Computed values

Calculations on rhombohedral TiTaCN (space group R3m) with r²SCAN (remark: doubtful: it includes the strain energy of another functional's geometry) yield a formation energy from the elements of -1.27 eV atom⁻¹. Calculations on cubic LuYFe<sub>4</sub> (space group F-43m) with r2SCAN+rVV10 (remark: doubtful: it includes the strain energy of another functional's geometry) yield a formation energy from the elements of 0.02 eV atom⁻¹. Calculations on orthorhombic EuGa<sub>2</sub>Ge<sub>4</sub> (space group Cmcm) with PBE+U yield a formation energy from the elements of -0.23 eV atom⁻¹. With PBE+D3(BJ), we obtain for monoclinic Sb<sub>4</sub>SSe<sub>3</sub>I<sub>4</sub> (space group Pm) a formation energy from the elements of -0.50 eV atom⁻¹. With MACE-MPA-0 (machine-learned potential), we obtain for tetragonal Co<sub>2</sub>Pd (space group P4/mmm) a formation energy from the elements of 0.73 eV atom⁻¹. Calculations on tetragonal Ca<sub>2</sub>Zr<sub>2</sub>Ni<sub>3</sub>O<sub>8</sub> (space group I4/mmm) with PBEsol yield a formation energy from the elements of -2.04 eV atom⁻¹. Calculations on In8As5Sb3 (space group Pm) with r2SCAN+rVV10 (remark: doubtful: it includes the strain energy of another functional's geometry) yield a formation energy from the elements of -0.26 eV atom⁻¹. With PBE, we obtain for tetragonal RuIrCuPt (space group P4mm) a formation energy from the elements of -0.04 eV atom⁻¹. Calculations on orthorhombic Zn<sub>3</sub>SSe<sub>2</sub> (space group Cmcm) with PBE yield a formation energy from the elements of -0.53 eV atom⁻¹. With RPBE, we obtain for Cs6Se2ICl (space group P-6m2) (remark: doubtful: it includes the strain energy of another functional's geometry) a formation energy from the elements of -1.16 eV atom⁻¹. With LAK, we obtain for tetragonal Ba<sub>3</sub>TaZr<sub>2</sub>O<sub>9</sub> (space group P4/mmm) (remark: doubtful: it includes the strain energy of another functional's geometry) a formation energy from the elements of -3.47 eV atom⁻¹. Calculations on orthorhombic In<sub>2</sub>AsSb (space group Pmn2<sub>1</sub>) with PBE yield a formation energy from the elements of -0.17 eV atom⁻¹. Calculations on rhombohedral CuGaF<sub>4</sub> (space group R-3m) with PBEsol yield a formation energy from the elements of -1.82 eV atom⁻¹. Calculations on orthorhombic TaNb<sub>2</sub>Co<sub>8</sub>Ni (space group Pmm2) with r²SCAN (remark: doubtful: it includes the strain energy of another functional's geometry) yield a formation energy from the elements of -0.08 eV atom⁻¹. Calculations on orthorhombic BaAgFeAs<sub>2</sub> (space group F222) with PBE yield a formation energy from the elements of -0.44 eV atom⁻¹. With PBEsol, we obtain for ZnGeN2 (space group Ima2) a formation energy from the elements of 0.13 eV atom⁻¹.